With LAK, we obtain for ordered Mo$_{0.125}$W$_{0.875}$ in P4/mmm, no. 123 a calculated band gap of 0.00 eV. With TM, we obtain for HfPtSe$_{3}$Te in Cm, no. 8 (external pressure of 1.5 GPa) a calculated band gap of 0.00 eV.